crystal	symmetry	system	theory	result	observed
Au2SiS3	Cmc21	-	GGA-PBEsol	ε(0) 7.9	-
CGaZr<sub>2</sub>	C2/m	-	HSE03	average volume per atom 16.8 Å³ per atom	-
LuN<sub>2</sub>Sc	R3m	-	PET-MAD-S 1.6 (machine-learned potential)	G<sub>VRH</sub> 158.1 GPa; Hill-averaged Young's modulus 366.9 GPa; elastic constant C<sub>11</sub> 386.6 GPa; elastic constant C<sub>12</sub> 75.45 GPa; elastic constant C<sub>13</sub> 75.11 GPa; elastic constant C<sub>33</sub> 397.7 GPa	-
CaF<sub>6</sub>Pd	Fm-3m	lattice fixed to that of SrPdF<sub>6</sub>	EV93	relative permittivity ε<sub>r</sub> (electronic contribution, averaged over directions) 2.216; orientationally averaged refractive index in the long-wavelength limit 1.489; signed birefringence (n<sub>ε</sub> − n<sub>ω</sub>) 0.000	-
GaMg<sub>5</sub>Sn	P4/mmm	-	GGA-PBEsol	heat of formation -0.13 eV per atom	-
SrCu3S4	Cmmm	-	HSE	calculated VBM–CBM gap 0.00 eV	-
C11b Cr2Al	I4/mmm	+1% uniaxial strain along [100]	r²SCAN	c lattice constant 8.609 Å; D<sub>calc</sub> 5.843 g/cm³; average distance from each atom to its closest neighbor 2.448 Å; minimum distance from Cr to its nearest neighbors 2.362 Å; first-shell Cr bond distance (max.) 2.362 Å; average transverse strain -0.270 %	unstrained Cr2Al (I4/mmm): a = 3.004, c = 8.646 Å (298 K), density 5.633 g/cm³ (X-ray)
SrO2	C2/c	-2.25% biaxial strain in the (001) plane	GGA-PBEsol	elastic strain energy 7.087 meV per atom; average in-plane stress (σ<sub>xx</sub> + σ<sub>yy</sub>)/2 (tensile > 0) -3.247 GPa	-